Crystal & Space group & System & expt. & Functional & Remark & Result \\
\hline
rhombohedral V6Nb & No. 148 & - & - & r2SCAN & - & lattice parameter along the a axis 11.31 Å; cell parameter along the c axis 2.646 Å; ρ_calc 6.768 g/cm3; ⟨d_NN⟩ 2.529 Å; mean bond length at the V site for 8-fold coordination 2.619 Å \\
trigonal Ti2CuAl3 & No. 156 & - & - & r2SCAN & - & lattice parameter along the a axis 2.836 Å; cell parameter along the c axis 13.28 Å \\
cubic Ti5Rh3 & No. 229 & - & - & r2SCAN & - & lattice parameter along the a axis 6.206 Å \\
orthorhombic CaBiO2I & No. 63 & S_O defect, 1 in 12 & - & r2SCAN & - & lattice parameter along the a axis 5.849 Å; unit cell dimension b 13.43 Å; cell parameter along the c axis 5.754 Å; average bond length at the dopant site (4 nearest neighbors) 2.579 Å; ΔV/V (per-atom volumes) 3.973 % \\
orthorhombic Mg5Rh6Te & No. 65 & - & - & r2SCAN & - & lattice parameter along the a axis 4.402 Å; unit cell dimension b 13.18 Å; cell parameter along the c axis 6.200 Å; ρ_calc 8.004 g/cm3; ⟨d_NN⟩ 2.656 Å; minimum interatomic distance 2.639 Å \\
NaCl-type stannous selenide & - & Cr_Sn defect, 1 in 16 & - & r2SCAN & - & lattice parameter along the a axis 5.982 Å; average bond length at the dopant site (6 nearest neighbors) 2.822 Å; ΔV/V (per-atom volumes) -1.986 % \\
triclinic ordered InAs0.75Sb0.25 & No. 1 & - & - & r2SCAN & - & lattice parameter along the a axis 6.228 Å; unit cell dimension b 7.607 Å; cell parameter along the c axis 11.65 Å \\
NaGaBr4 & Pnma & - & - & HSE06 & - & lattice parameter along the a axis 14.06 Å; unit cell dimension b 7.669 Å; cell parameter along the c axis 7.797 Å \\
RuPt3 & - & (110) film, about 10 Å thick ({100} on the underlying cubic axes) & - & PBEsol & - & lattice parameter along the a axis 3.866 Å; unit cell dimension b 7.805 Å; ⟨d_NN⟩ 2.638 Å; thickness between the outermost atoms 7.662 Å \\
tetragonal Zr4NbC4 & No. 87 & - & - & r2SCAN & - & lattice parameter along the a axis 7.333 Å; cell parameter along the c axis 4.722 Å \\
monoclinic Ga7P2As5 & No. 8 & - & - & r2SCAN & - & lattice parameter along the a axis 17.26 Å; unit cell dimension b 3.965 Å; cell parameter along the c axis 9.702 Å \\
TiNbI6 & C2/m & - & - & r²SCAN+D3(BJ) & - & lattice parameter along the a axis 7.187 Å; unit cell dimension b 12.45 Å; cell parameter along the c axis 6.333 Å; ρ_calc 5.288 g/cm3; ⟨d_NN⟩ 2.817 Å; mean bond length at the Ti site for 8-fold coordination 2.905 Å \\
trigonal Ca2TeCl2 & No. 164 & Se_Te defect, 1 in 6 & - & r2SCAN & doubtful: the cells may differ in a second way, such as a distortion that only some of them made, so their differences needn't come from the stated change & lattice parameter along the a axis 4.329 Å; cell parameter along the c axis 8.952 Å; ΔV/V (per-atom volumes) 2.925 % \\
tetragonal Cs2AgF5 & No. 123 & - & - & r2SCAN & doubtful: a missing or small moment may come from starting with too little spin, or none & lattice parameter along the a axis 6.133 Å; cell parameter along the c axis 4.751 Å \\
tetragonal SrMgAlSn2 & No. 119 & Sb_Sn defect, 1 in 10 & - & r2SCAN & - & lattice parameter along the a axis 4.514 Å; cell parameter along the c axis 13.38 Å; average bond length at the dopant site (5 nearest neighbors) 2.966 Å; ΔV/V (per-atom volumes) 0.635 % \\
inverse Heusler Mn2CoAl & - & Na_Al defect, 1 in 8 & - & PBEsol & doubtful & lattice parameter along the a axis 5.676 Å; average bond length at the dopant site (8 nearest neighbors) 2.495 Å; ΔV/V (per-atom volumes) 1.598 % \\
TiGeTe4 & Cmc21 & - & - & r²SCAN+D3(BJ) & - & lattice parameter along the a axis 3.907 Å; unit cell dimension b 15.99 Å; cell parameter along the c axis 10.84 Å \\
triclinic Rb2Sb2SSe3 & No. 1 & As_Se defect (site 1 of 3), 1 in 12 & - & HSE06 & - & lattice parameter along the a axis 6.856 Å; unit cell dimension b 7.042 Å; cell parameter along the c axis 7.163 Å; average bond length at the dopant site (2 nearest neighbors) 2.634 Å; ΔV/V (per-atom volumes) 0.651 % \\
Ag14GaSn & Amm2 & - & - & r2SCAN & - & lattice parameter along the a axis 9.435 Å; unit cell dimension b 5.861 Å; cell parameter along the c axis 10.20 Å \\
orthorhombic copper aluminum dioxide & No. 63 & - & CuAlO2 (delafossite, R-3m): density = 5.06 g/cm³ & r2SCAN & - & lattice parameter along the a axis 2.843 Å; unit cell dimension b 4.924 Å; cell parameter along the c axis 11.32 Å; ρ_calc 5.138 g/cm3; ⟨d_NN⟩ 1.875 Å; mean bond length at the Al site for 6-fold coordination 1.903 Å \\
Sc4Rh2Ga & R-3m & - & - & r2SCAN & - & lattice parameter along the a axis 4.590 Å; cell parameter along the c axis 22.01 Å \\
Mg5ZnO6 & P4/mmm & Ag substituting for Zn, 1 in 4 & - & r2SCAN & - & lattice parameter along the a axis 2.993 Å; cell parameter along the c axis 12.74 Å; average bond length at the dopant site (6 nearest neighbors) 2.247 Å; ΔV/V (per-atom volumes) 1.547 % \\
rhombohedral ordered PdGa0.25Al0.75 & No. 146 & - & - & r2SCAN & - & lattice parameter along the a axis 6.891 Å; cell parameter along the c axis 8.437 Å \\
Sr4As2Te & I41/amd & - & - & r2SCAN & - & lattice parameter along the a axis 9.382 Å; cell parameter along the c axis 13.24 Å \\
orthorhombic Al4B3As7 & No. 44 & Si_B defect (site 2 of 2), 1 in 6 & - & r2SCAN & - & lattice parameter along the a axis 3.811 Å; unit cell dimension b 26.20 Å; cell parameter along the c axis 5.407 Å; average bond length at the dopant site (4 nearest neighbors) 2.400 Å; ΔV/V (per-atom volumes) 3.226 % \\
trigonal Na2RuF6 & No. 162 & - & - & r2SCAN & - & lattice parameter along the a axis 5.409 Å; cell parameter along the c axis 4.644 Å \\
wurtzite-derived Zn2PN3 & - & Sb_N defect (next to 1 P), 1 in 18 & - & HSE06 & - & lattice parameter along the a axis 9.657 Å; unit cell dimension b 5.622 Å; cell parameter along the c axis 4.952 Å; ⟨d_NN⟩ at the dopant site 2.306 Å; ΔV/V (per-atom volumes) 6.863 % \\
orthorhombic ordered Ge0.125Si0.875 & No. 31 & - & - & r2SCAN & - & lattice parameter along the a axis 3.868 Å; unit cell dimension b 15.46 Å; cell parameter along the c axis 5.459 Å \\
monoclinic Pb5SnS6 & No. 10 & - & - & r2SCAN & - & lattice parameter along the a axis 7.289 Å; unit cell dimension b 4.207 Å; cell parameter along the c axis 10.31 Å; ρ_calc 7.079 g/cm3; ⟨d_NN⟩ 2.960 Å; ∠(a, c) of the conventional cell 90.03 deg \\
InBi & P4/nmm & P substituting for In, 1 in 16 & - & PBEsol & - & lattice parameter along the a axis 4.927 Å; cell parameter along the c axis 4.791 Å; average bond length at the dopant site (12 nearest neighbors) 3.399 Å; ΔV/V (per-atom volumes) -0.718 % \\
orthorhombic La2IrAu3Ga4 & No. 21 & Ag_Au defect (5-fold site), 1 in 9 & - & PBEsol & - & lattice parameter along the a axis 6.137 Å; unit cell dimension b 6.135 Å; cell parameter along the c axis 10.52 Å; average bond length at the dopant site (5 nearest neighbors) 2.576 Å; ΔV/V (per-atom volumes) 0.079 % \\
monoclinic Pt2Te3 & No. 12 & Al_Pt defect (next to 3 Pt and 3 Te), 1 in 12 & - & r2SCAN & - & lattice parameter along the a axis 6.990 Å; unit cell dimension b 4.035 Å; cell parameter along the c axis 17.87 Å; average bond length at the dopant site (6 nearest neighbors) 2.702 Å; ΔV/V (per-atom volumes) 0.526 % \\